DFT results

With r²SCAN+rVV10, we obtain for KNbV2O8 (Pmn21) (no spin) a crystallographic density D_x of 3.64 g/cm^3 and an energy of cohesion of 6.01 eV atom⁻¹.
With r2SCAN meta-GGA, we obtain for BaBe2(BO3)2 (C2/m) a crystallographic density D_x of 3.76 g/cm^3 and an energy of cohesion of 6.50 eV atom⁻¹.
With r²SCAN+rVV10, we obtain for strontium metavanadate (SrV2O6) (C2/m) a crystallographic density D_x of 3.84 g/cm^3, an energy relative to the most stable decomposition products of 26 meV atom⁻¹ and an energy of cohesion of 6.05 eV atom⁻¹.
Calculations on Sc3NiAl4Si (P-6) with r2SCAN meta-GGA yield a crystallographic density D_x of 3.58 g/cm^3, an energy relative to the most stable decomposition products of 6 meV atom⁻¹, an energy of cohesion of 4.65 eV atom⁻¹ and a DOS at E_F of 0.39 per eV per atom.
With r2SCAN meta-GGA, we obtain for the niobium palladium arsenide Nb5Pd4As4 (I4/m) a crystallographic density D_x of 9.39 g/cm^3, an energy relative to the most stable decomposition products of 77 meV atom⁻¹, an energy of cohesion of 5.19 eV atom⁻¹ and a DOS at E_F of 0.41 per eV per atom.
With PBE+D3, we obtain for vanadium(II) iodide (VI2) (Pnma) a crystallographic density D_x of 5.69 g/cm^3. Measurements on VI2 (CdI2 type, P-3m1) find a density of 5 g/cm³ (293 K, pyknometry).
Calculations on manganic oxide (Mn2O3) (P21/c) with r²SCAN+U+rVV10 yield a crystallographic density D_x of 5.04 g/cm^3 and an energy relative to the most stable decomposition products of 65 meV atom⁻¹. When Mn2O3 (bixbyite, Tl2O3 type, Ia-3) is measured, the density is 5.032 g/cm³ (298 K, X-ray density).
Calculations on BaPbHgF6 (P-6) with r2SCAN meta-GGA yield a crystallographic density D_x of 8.05 g/cm^3, an energy relative to the most stable decomposition products of 34 meV atom⁻¹ and an energy of cohesion of 3.93 eV atom⁻¹.
Calculations on the Li-Eu-Cu compound Li3EuCu5 (R32) with r2SCAN meta-GGA yield a crystallographic density D_x of 5.83 g/cm^3, an energy relative to the most stable decomposition products of 38 meV atom⁻¹, an energy of cohesion of 2.97 eV atom⁻¹ and a DOS at E_F of 0.43 per eV per atom.
Calculations on Fe5Co4Ga (P63/mmc) with r2SCAN meta-GGA yield a crystallographic density D_x of 8.27 g/cm^3, an energy relative to the most stable decomposition products of 110 meV atom⁻¹, an energy of cohesion of 4.61 eV atom⁻¹ and a DOS at E_F of 0.52 per eV per atom.
With DFT (PBE), we obtain for lithium orthogermanate (Li4GeO4) (Cmcm) a crystallographic density D_x of 3.07 g/cm^3, an energy relative to the most stable decomposition products of -27 meV atom⁻¹ and an energy of cohesion of 4.50 eV atom⁻¹.
Calculations on Li3NiMn2F12 (I41md) with HSE06 hybrid DFT yield a crystallographic density D_x of 3.54 g/cm^3.
Calculations on zirconium tungstate (ZrW2O8) (P-3m1) with r2SCAN meta-GGA yield a crystallographic density D_x of 5.29 g/cm^3, an energy relative to the most stable decomposition products of 52 meV atom⁻¹ and an energy of cohesion of 6.68 eV atom⁻¹. Measurements on ZrW2O8 (P213) find a density of 5.072 g/cm³.
With r2SCAN meta-GGA, we obtain for RbFeO4(CO)2 (P-421m) a crystallographic density D_x of 2.34 g/cm^3, an energy relative to the most stable decomposition products of 884 meV atom⁻¹ and an energy of cohesion of 4.54 eV atom⁻¹.
Calculations on the cesium potassium vanadium fluoride Cs2K2V3F10 (C2/m) with r²SCAN+U yield a crystallographic density D_x of 3.89 g/cm^3 and an energy relative to the most stable decomposition products of 42 meV atom⁻¹.
Calculations on the silver rhodium fluoride AgRhF6 (P42/mcm) with r²SCAN+rVV10 yield a crystallographic density D_x of 5.22 g/cm^3, an energy of cohesion of 3.35 eV atom⁻¹ and a DOS at E_F of 0.442 per eV per atom.